First-principles data

With ωB97M-V/SMD//B3LYP-D4 with no outer waters, we obtain for the monocation [Pt(C3H4N2)(OH)(H2O)2]⁺ in water solution (square planar, singlet, ligand bound by 1 ring N, protonated at ring N; ligand, in any protonation state: pyrazole) a Wiberg bond order from Pt to the ligand's ring N of 0.51, a Wiberg bond order from Pt to hydroxide of 0.56, a lowest Wiberg bond order from Pt to water of 0.28 and a highest Wiberg bond order from Pt to water of 0.29.